Computed values

Q: What does HSE06 hybrid DFT give for a single vacancy paired with an interstitial H atom in diamond cubic Si (charge -1, spin 1, about C3v symmetry, nucleus: Si with 4 Si at 2.36 Å, 3.95 Å from the atom with the most spin, mean of 3 alike) (remark: the ground state is unsure; the isotropic part lacks core polarization)?
A: The principal ²⁹Si hyperfine value (smallest in size) is -7.93 MHz, the principal ²⁹Si hyperfine value (middle in size) is -8.16 MHz and the principal ²⁹Si hyperfine value (largest in size) is -12.6 MHz.

Task: estimate the LAK on r2SCAN geometries result for an In atom (bonded to 6 O at 2.10 to 2.41 Å) (the lower in coupling of 2 such) in indium gallium oxide (amorphous, 3 In per 1 Ga) (defect-free, quenched sample 4) (remark: such values missed their lab check, which had only other elements; a learned potential made the glass).
Answer: quadrupole coupling C_Q of ¹¹⁵In -135 MHz

Task: estimate the rev-vdW-DF2//r2SCAN+rVV10 result for the reaction O-SiH2I* + H2O → O-SiH2(OH)* + HI (co-reactant's ligand exchange; following O-H* + SiH2I2 → O-SiH2I* + HI; the grafted Si is bonded to one O of the surface) on amorphous SiO2 with 4.1 OH groups per square nanometer (1.45 nm² cell) (remark: r2SCAN+rVV10 missed its lab check on barriers; one patch of a glass that a learned potential made).
Answer: activation barrier (from the adsorbed state) 0.67 eV, transition-state energy (relative to the separated reactants) 0.16 eV and reverse barrier (from the adsorbed products) 0.82 eV

Q: What does HSE06 hybrid DFT give for oxygen interstitial (O_i) in a-In-Ga-Zn-O with In:Ga:Zn = 5:1:6 (at a site where it rests at charge 0 as a peroxide ion, with O bonded to Ga at 1.88 Å, Zn at 1.98 Å, and O bonded to Zn at 1.98 Å, Zn at 2.01 Å) (remark: a learned potential made the glass; not checked against measurements, and a related check on crystals missed; a single hole may be bound too weakly; one site in one model; includes a lasting rearrangement of the glass)?
A: The transition level below conduction band (0/-1) is 0.19 eV, the transition level below conduction band (-1/-2) is 1.12 eV, the transition level above valence band (0/-1) is 1.89 eV and the transition level above valence band (-1/-2) is 0.96 eV.

Task: estimate the r2SCAN meta-GGA result for Ge (No. 227) (in shear on (110) along [1-10], other stresses relaxed).
Answer: strain normal to the plane (at 1.4% shear strain) 0.0 %, strain normal to the plane (at 3.5% shear strain) 0.0 %, strain normal to the plane (at 7% shear strain) -0.2 %, strain normal to the plane (at 10.5% shear strain) -0.4 %, strain normal to the plane (at 14% shear strain) -0.8 % and strain normal to the plane (at 17.5% shear strain) -1.3 %

Q: What does r2SCAN meta-GGA give for an O atom (bonded to 4 In; to 3 In and 1 Zn without the defect; 3.95 Å from the defect) at interstitial H (charge +1; as a hydroxyl; nearest metals Zn at 2.4 Å, In at 2.7 Å, In at 2.9 Å, In at 2.9 Å and In at 2.9 Å) in amorphous In-Ga-Zn-O (In:Ga:Zn = 5:1:3) (remark: such values missed their lab check; a learned potential made the glass; includes a lasting rearrangement of the glass)?
A: The quadrupole coupling C_Q of ¹⁷O is 2.30 MHz and the field-gradient asymmetry η is 0.48.

Q: What does PBEsol ΔSCF on r2SCAN+rVV10 geometries give for an N atom (bonded to 2 C and Ti, and to Ir of the surface; one of 3 alike) of intact adsorbed Ti(NMe2)4 on pristine Ir(111) (coverage 0.98 per nm²) (remark: not checked against measurements)?
A: The core-level N 1s binding-energy shift (relative to N bonded to 2 C and Ti in gaseous Ti(NMe2)4, after adding the adsorbate-free surface's work function) is 1.49 eV.

Task: estimate the transition-state theory on HSE06-D3(BJ)//r2SCAN+rVV10 result for the reaction Hf(NMe2)4 → HfC8H24N4(H)* (in which the surface's O-H bond parts, with what it took from the surface in brackets; Hf(NMe2)4 = tetrakis(dimethylamido)hafnium) at a full inhibitor layer of bis(dimethylamino)dimethylsilane (bound by SiMe2(NMe2)2 + H* → SiC4H12N* + C2H7N; 1.7 per nm²) on amorphous HfO2 surface bearing 6.7 OH groups per nm² (1.19 nm² cell, gas at 10 Pa) (remark: not checked against measurements; one patch of a glass that a learned potential made; with estimated vibrations).
Answer: log10 of the rate constant of the reaction from the adsorbed state in s⁻¹ (250 °C) 3.2

Q: What does PBEsol on r2SCAN+rVV10 geometries give for a zero-bias (short-circuit) FE-Hf0.5Zr0.5O2(001) (Pca2_1) capacitor with two LaO-terminated LaNiO3(001) contacts (8 cation planes thick, ordered alloy, cubic perovskite LaNiO3 strained to fit the film, abrupt single-domain model, polarization counted from cubic fluorite) (remark: the same calculation in HSE06 missed its lab check; the electrode is strained by up to 6.2%; an electrode reconstructed)?
A: The electron barrier (interface that the polarization points away from) is 2.68 eV, the electron barrier (interface that the polarization points toward) is 2.38 eV, the hole barrier (interface that the polarization points away from) is 1.32 eV and the hole barrier (interface that the polarization points toward) is 1.62 eV.

Task: estimate the r2SCAN+rVV10 result for layered hexagonal Al0.83Sc0.17N doped with 16.7 cat% In, held flat (stress-free, one quasi-random Al32Sc8In8N48 cell).
Answer: mean Bader charge of Al 2.51 e, mean Bader charge of In 1.63 e, mean Bader charge of Sc 1.89 e and mean Bader charge of N -2.26 e

Task: estimate the HSE06 on r2SCAN geometries result for an In atom (neighbours O at 2.09, 2.11, 2.16, 2.18 and 2.27 Å; nearest metal Ga at 2.97 Å; 3.97 Å from the defect) at an O vacancy holding one H (charge 0; as H on metal; the missing O was bonded to 1 In, 1 Ga and 1 Zn; nearest metals In at 2.0 Å, Zn at 2.1 Å, Ga at 2.5 Å, Ga at 3.2 Å and Zn at 3.5 Å) in amorphous In-Ga-Zn-O (In:Ga:Zn = 1:2:1) (remark: a learned potential made the glass; this form is never the stable one in HSE06).
Answer: net s spin on the atom (in its PAW sphere) -0.002 electrons, net p spin on the atom (in its PAW sphere) -0.002 electrons and net d spin on the atom (in its PAW sphere) 0.000 electrons

Task: estimate the HSE06 hybrid DFT result for wurtzite AlN with 8.33% Mg on the cation sublattice and 8.33% O on the anion sublattice (stress-free, one quasi-random Al44Mg4N44O4 cell, single domain) (remark: the same calculation in r2SCAN+rVV10 missed its lab check).
Answer: piezoelectric constant d33 6.3 pm/V, piezoelectric constant d31 -2.6 pm/V, piezoelectric constant d15 -2.9 pm/V and piezoelectric constant d33,f of a clamped film (along c) 4.66 pm/V

Task: estimate the CCSD(T)//ωB97X-D3(BJ) result for gaseous GeF (name: fluorogermylidyne radical) (remark: not checked against measurements).
Answer: vertical ionization energy 7.61 eV, adiabatic ionization energy 7.50 eV, vertical electron affinity 0.90 eV, adiabatic electron affinity 0.97 eV and anion vertical detachment energy 1.07 eV

Task: estimate the transition-state theory on PBE0-D3(BJ) with Lindemann falloff result for the gas-phase reaction Hf(CH3O)(MeCp)2(CH3) → Hf(cyclo[C(CH2)CHCHCHCH])(MeCp)(CH3) + CH3OH (remark: the same calculation in ωB97M-V missed its lab check on main-group rates; the saddle lies below the separated products).
Answer: log10 of the rate constant in s⁻¹ (300 °C, in 100 Pa of N2) -5.3

Task: estimate the r2SCAN with half a core hole result for an O atom (neighbours Ga at 1.85 Å (which has 4 O), Ga at 1.94 Å (4 O), Ga at 1.98 Å (4 O); 2.43 Å from the defect) at an O vacancy (charge +2; the missing O was bonded to 2 In and 1 Ga; nearest metals Ga at 2.0 Å, Ga at 2.4 Å, In at 2.4 Å, In at 3.0 Å and Ga at 3.0 Å) in amorphous In-Ga-Zn-O (In:Ga:Zn = 1:3:2) (1 eV broadening, energy scale calibrated to ZnO's measured peak) (remark: such values missed their lab check; a learned potential made the glass; includes a lasting rearrangement of the glass).
Answer: onset of the O K-edge absorption (where the cross-section reaches 0.25 Mb) 532.90 eV, centroid of the O K-edge absorption (over 528 to 548 eV) 538.82 eV, peak energy of the O K-edge absorption (1st of 2 peaks) 537.4 eV and peak energy of the O K-edge absorption (2nd of 2 peaks) 545.0 eV

Q: What does PBEsol on r2SCAN geometries give for Al interstitial in a-TaN (relaxed from the largest voids, mean over sites) (remark: the same calculation in r2SCAN missed its lab check; a learned potential made the glass; some hops end in hardly any well; some hops don't start from their lowest state; single hops understate the barrier to diffusion)?
A: The barrier of the easiest single hop is 1.25 eV and the solution energy at the easiest hop's saddle (against bulk Al) is 1.52 eV.

Q: What does r2SCAN meta-GGA give for a freestanding NW (wire axis ∥ [10-10], D = 0.97 nm) of WC (No. 187) (36 atoms per repeat, as W18C18, 300 K, current along the wire) (remark: not checked against measurements; a slightly lower magnetic state may exist)?
A: The ballistic conductance (Fermi level shifted by -0.2 eV) is 2.35 G₀, the ballistic conductance (Fermi level shifted by -0.1 eV) is 1.68 G₀, the ballistic conductance (Fermi level shifted by +0.1 eV) is 3.38 G₀ and the ballistic conductance (Fermi level shifted by +0.2 eV) is 2.38 G₀.

Q: What does DD-PBE0 on r2SCAN geometries give for interstitial Cs in organosilicate glass (SiCOH) with a CH3/Si ratio of 2/3 (Fermi level at mid-gap) (remark: not checked against measurements; the glass is a bond-switching model)?
A: The most stable charge state is 1 e.

Q: What does PBEsol on r2SCAN geometries give for substitutional W on the Ta site in amorphous Ni50Ta50 (mean over sites) (remark: the same calculation in r2SCAN missed its lab check; a learned potential made the glass; only 2 sites gave a value; sites were chosen for an easy hop of the host's atom)?
A: The activation energy of the vacancy hop relative to Ta's own (barrier difference less binding) is 0.72 eV.

Task: estimate the r2SCAN-D4/SMD//B3LYP-D4 result for the aqueous reaction Br2 + GaCl2(NH2)(H2O) → NH2Br + GaBrCl2(H2O) (undissociated molecules at 1 mol/L in pure water, no explicit solvent) (remark: checked against only a few measurements).
Answer: Gibbs energy of reaction at 25 °C 33.0 kJ/mol

Task: estimate the scalar-relativistic r2SCAN result for an isolated N⁰–Xe⁰ atom pair (lowest electronic state found).
Answer: highest occupied orbital energy (1.8 Å apart) -4.63 eV, highest occupied orbital energy (2 Å apart) -4.67 eV, highest occupied orbital energy (2.2 Å apart) -5.30 eV, highest occupied orbital energy (2.4 Å apart) -6.18 eV, highest occupied orbital energy (2.6 Å apart) -6.89 eV and highest occupied orbital energy (2.8 Å apart) -7.41 eV

Q: What does r2SCAN meta-GGA give for Pt on Si's site in beta-Si3N4 (P63/m) (charge -4, Pt relaxed off the site)?
A: The displacement of Pt from the lattice site is 0.81 Å.

Task: estimate the ωB97X-D3(BJ) result for the gas-phase protolysis Pt(acac)2 + HCOOH → Pt(HCOO)(acac) + Hacac (Hacac: acetylacetone (enol), acac: acetylacetonate).
Answer: activation entropy at 298 K and 1 bar (from separated reactants, singlet path) -159.7 J/(mol K) and zero-point contribution to the activation enthalpy (from separated reactants, singlet path) 0.3 kJ/mol

Task: estimate the r2SCAN meta-GGA result for the V_C defect at the basal 30° Shockley partial dislocation with C core in SiC (No. 186) (4H polytype, Burgers vector 1/3⟨1-100⟩, line along ⟨11-20⟩, glide plane (0001), core structure: glide set, with its core atoms paired along the line, one defect per 12.3 Å of line).
Answer: distance of its best site from the core's centre (charge 0) 0.5 Å and excess Voronoi volume of its best site in the clean core (charge 0) -3.6 %

Task: estimate the BEEF-vdW on rescaled rev-vdW-DF2 geometries result for S in place of one Nb atom 4.6 Å below the Nb(110) surface (remark: the same calculation in rev-vdW-DF2 missed its lab check on pure metals).
Answer: substitution energy (S taken from gaseous H2S minus H2, Nb returned to solid Nb) -0.26 eV

Task: estimate the r2SCAN with semicore states result for an O atom (bonded to 3 In and 1 Zn at 1.93 to 2.19 Å) in indium zinc oxide (amorphous, 1 In per 1 Zn) (defect-free, quenched sample 4) (remark: such values missed their lab check; a learned potential made the glass).
Answer: quadrupole coupling C_Q of ¹⁷O -2.39 MHz

Q: What does r2SCAN meta-GGA give for an O atom (bonded to 3 In and 1 Ga; 3.12 Å from the defect) at an O vacancy (charge 0; the missing O was bonded to 1 In and 2 Ga; nearest metals Ga at 1.4 Å, Ga at 1.6 Å, In at 2.6 Å, In at 3.8 Å and In at 3.9 Å) in indium gallium oxide (amorphous, 1 In per 1 Ga) (remark: such values missed their lab check; a learned potential made the glass)?
A: The quadrupole coupling C_Q of ¹⁷O is 4.68 MHz and the field-gradient asymmetry η is 0.26.

Task: estimate the HSE06 on r2SCAN geometries result for a Ga atom (bonded to 4 O; 3.28 Å from the defect) at interstitial H (charge -1; as H on metal; nearest metals In at 1.8 Å, Zn at 2.7 Å, Zn at 2.7 Å, Ga at 2.9 Å and Ga at 3.3 Å) in low-density amorphous InGaZnO4 (5.24 g/cm³) (remark: such values missed their lab check; a learned potential made the glass; usually not the lowest form at this charge).
Answer: quadrupole coupling C_Q of ⁷¹Ga 23.6 MHz

Task: estimate the rev-vdW-DF2 result for CH3CCH adsorbed on Mo(111).
Answer: shortest bond from adsorbate C to surface Mo 2.23 Å, longest C-H bond length within the adsorbate 1.13 Å and longest C-C bond length within the adsorbate 1.54 Å

Q: What does transition-state theory on r2SCAN+rVV10 give for one CO molecule in organosilicate glass (SiCOH) with CH3/Si = 1/3 (Si30C10O55H30 model) (remark: not checked against measurements; the glass is a bond-switching model; uncertain by an order of magnitude or more; a real film may be far more permeable; in some cells the gas only turns or shifts at the saddle, or the top is approximate, as no saddle converged, or a lower path may be missing)?
A: The log10 of the permeability in mol/(m s Pa) (dilute gas, 25 °C, median over 5 cells) is -21.9, the log10 of the permeability in mol/(m s Pa) (dilute gas, 200 °C, median over 5 cells) is -19.3 and the log10 of the permeability in mol/(m s Pa) (dilute gas, 400 °C, median over 5 cells) is -17.9.

Q: What does r2SCAN+rVV10//rev-vdW-DF2 give for H2 adsorbed on Cl-precovered Rh(111) with 7.0 Cl atoms per nm² (1.01 nm² cell) (remark: the same calculation in rev-vdW-DF2 missed its lab check on clean surfaces; it may split as it lands; the slab's lower magnetic state isn't used; it binds differently on the clean surface)?
A: The change in adsorption energy from the clean surface (positive if weaker) is 0.65 eV.

Task: estimate the a collision-limit estimate on PBE0-D3(BJ) result for the gas-phase reaction In(dmap) → In + dmap (dmap: 1-dimethylamino-2-propoxo) (remark: not checked against measurements; spin-orbit coupling is treated only roughly).
Answer: log10 of an upper bound on the high-pressure rate constant in s⁻¹ (200 °C) -21.5, log10 of an upper bound on the high-pressure rate constant in s⁻¹ (300 °C) -14.8 and log10 of an upper bound on the high-pressure rate constant in s⁻¹ (400 °C) -10.1